Calculated properties

* Pd$_{2}$Ti [I4/mmm, #139], substitutional lithium impurity at the palladium site (Li$_{Pd}$), substitution level 1/18: DFT-r2SCAN unit-cell edge length a 3.249 angstrom, cell parameter along the c axis 8.627 angstrom, average bond length at the dopant site (14 nearest neighbors) 2.873 angstrom, ΔV$_{atom}$/V$_{atom}$ -0.311 %
* InBiTe$_{3}$ [P2$_{1}$/m, #11], nanosheet, thickness 1 layer: HSE06+D3 mean nearest-neighbour distance 2.790 angstrom, height difference Δz between the highest and lowest atoms 5.060 angstrom, unit-cell edge length a 4.381 angstrom, cell length b 11.65 angstrom
* Sc$_{3}$AsTe [P2$_{1}$/m, #11], substitutional indium impurity at the scandium site (In$_{Sc}$) (12-fold site), substitution level 1/18: OFR2 (remark: doubtful: it includes the strain energy of another functional's geometry) substitution energy E$_{sub}$ 0.67 eV
* Zn$_{4}$IrY [F$\bar{4}$3m, #216], neutral vacant iridium site (Vac$_{Ir}$), 24-atom supercell, elemental reference states: BLYP (remark: doubtful: it includes the strain energy of another functional's geometry) ΔE$_{f}$ 2.38 eV
* MoW$_{2}$TaP$_{4}$ [P$\bar{6}$m2, #187], (11$\bar{2}$0) surface plane, film thickness 6.5 Å: DFT-PBEsol DOS within ~0.2 eV of E$_{F}$ 0.819 states/eV per atom
* IrGeSe, slab cut parallel to the (001) plane, around 14 Å in thickness, indices relative to the ordered structure's axes: DFT (LDA) vacuum work function 4.98 eV
* B3 aluminum arsenide, substitutional tin impurity at the aluminum site (Sn$_{Al}$), 25% Sn doping: DFT-r2SCAN (remark: doubtful) total spin magnetic moment of the cell 0.191 μB, highest spin magnetic moment among all atomic sites 0.044 μB
* thortveitite-type Sc2Ge2O7 [C2/m], Cd substituting for Sc, 1 in 6: DFT-HSE06 calculated max. energy gap near E$_{F}$ 4.973 eV, calculated gap between the highest occupied and lowest unoccupied levels 0.514 eV, total spin magnetic moment of the cell 1 μB, highest spin magnetic moment among all atomic sites 0.196 μB
* ilmenite-type ZnGeO3 [R-3], Bi substituting for Zn, 1 in 8: DFT-HSE06 substitution energy E$_{sub}$ 4.80 eV
* SnCaK$_{2}$O$_{4}$ [P2/m, #10], neutral vacant potassium site (Vac$_{K}$) (site 1 of 2), cell size N$_{atoms}$ = 32: DFT-PBEsol (remark: doubtful: the moment doesn't fit the electron count, so bands are partly filled on this k-mesh) total spin magnetic moment of the cell 0.890 μB, highest spin magnetic moment among all atomic sites 0.097 μB
* Ca$_{4}$GeP [P4/mmm, #123], substitutional cadmium impurity at the calcium site (Cd$_{Ca}$), substitution level 1/16: r2SCAN+SOC (remark: doubtful: it includes the strain energy of another functional's geometry) substitution energy E$_{sub}$ 1.21 eV
* Ni$_{4}$Pt$_{2}$Co$_{3}$ [C2/m, #12], (1 0 0) surface plane, film thickness 11.4 Å: DFT-HSE06 calculated band gap 0.00 eV
* Ni$_{6}$Pt$_{5}$Fe [Immm, #71]: DFT-r2SCAN formation energy -0.15 eV atom⁻¹
* NiCoIn$_{2}$Sb$_{2}$ [R3m, #160], (11$\bar{2}$0) surface plane, film thickness 4.3 Å: vdW-DF-C09 vacuum work function 4.22 eV
* TiGeO4 [Pmc21], Cl substituting for O (next to 2 Ge and 1 Ti), 1 in 16: DFT-HSE06 (remark: doubtful) total spin magnetic moment of the cell 1 μB
* CrKCs$_{2}$Br$_{6}$ [Fm$\bar{3}$m, #225]: DFT-r2SCAN highest spin magnetic moment among all atomic sites 2.948 μB
* anorpiment (As2S3) [P-1], Cd substituting for As (site 1 of 4), 1 in 16: r2SCAN+D3(BJ) calculated max. energy gap near E$_{F}$ 1.791 eV, calculated gap between the highest occupied and lowest unoccupied levels 0.000 eV [experimental value: undoped As2S3 (phase not stated): band gap 2.44 eV]
* BiAu$_{4}$Ba [F$\bar{4}$3m, #216], substitutional strontium impurity at the barium site (Sr$_{Ba}$), 12.5% Sr doping: DFT-PBEsol DOS within ~0.4 eV of E$_{F}$ 0.301 states/eV per atom
* Y$_{4}$N$_{2}$S$_{2}$Se [C2/m, #12], (0 1 0) surface plane, film thickness 7.6 Å: AM05 ionization potential (IP) 4.11 eV
* Hg$_{2}$CdTe$_{3}$ [Pm, #6], substitutional thallium impurity at the mercury site (Tl$_{Hg}$) (site 3 of 4), substitution level 1/8: DFT-r2SCAN substitution energy E$_{sub}$ 0.41 eV
* Hg$_{7}$Se$_{2}$Te$_{5}$ [Cm, #8], neutral vacant selenium site (Vac$_{Se}$) (site 1 of 2), 42-atom supercell, elemental reference states: DFT-HSE06 (remark: doubtful: it includes the strain energy of another functional's geometry) ΔE$_{f}$ 1.52 eV
* pyrite-type Ir$_{3}$Te$_{8}$ [R$\bar{3}$, #148], substitutional iodine impurity at the tellurium site (I$_{Te}$) (4-fold site), substitution level 1/32: r2SCAN+SOC DOS within ~0.4 eV of E$_{F}$ 0.277 states/eV per atom
* Sb16TeSe5 [P2/m]: PET-OMAD-S (machine-learned potential) (remark: doubtful: it includes the strain energy of another functional's geometry) ΔE$_{mix}$ vs. R$\bar{3}$m Sb$_{8}$Te$_{3}$ and R$\bar{3}$m Sb$_{8}$Se$_{3}$ 5.727 meV/atom
* Mg$_{2}$BaSb$_{2}$ [I4/mmm, #139], neutral vacant barium site (Vac$_{Ba}$), 45-atom supercell, elemental reference states: DFT-r2SCAN (remark: doubtful) ΔE$_{f}$ 4.03 eV
* Cr$_{2}$W, slab cut parallel to the (10$\bar{1}$0) plane, ~8 Å thick, outermost Cr replaced by V: HISS calculated band gap 0.00 eV
* Ag$_{3}$PdLa$_{4}$ [P4/mmm, #123], substitutional gold impurity at the silver site (Au$_{Ag}$) (14-fold site), substitution level 1/12: DFT (LDA) (remark: doubtful: it includes the strain energy of another functional's geometry) substitution energy E$_{sub}$ -1.12 eV
* TiSiO4 [P21/c], (001) surface, 9.5 Å film: LAK EA 4.18 eV
* UAsS [P4/nmm, #129], (1 0 0) surface plane, film thickness 5.7 Å: DFT-PBEsol mean nearest-neighbour distance 2.664 angstrom, film thickness (nucleus to nucleus) 3.847 angstrom, shortest interatomic distance 2.621 angstrom
* AlZn$_{5}$Ag$_{4}$ [P4/mmm, #123]: PET-MAD-S 1.6 (machine-learned potential) single-crystal elastic constant C44 19.37 GPa, Hill-averaged Poisson ratio 0.397, polycrystalline P-wave velocity 3.688 km s⁻¹, transverse elastic wave velocity in the polycrystal 1.522 km s⁻¹, θ$_{D}$ from elastic constants 205.6 K
* IrAg2Zn8 [Immm], (001) surface, 17.0 Å film: DFT (LDA) (remark: doubtful: it includes the strain energy of another functional's geometry) specific surface energy 1.57 J/m2
* SnBr2 [P63/m], (0001) surface, 8.8 Å film: DFT-PBEsol EA 3.58 eV
* Sc5RuAl4 [P4/mmm], (110) surface, 7.0 Å film: optPBE-vdW vacuum work function 4.12 eV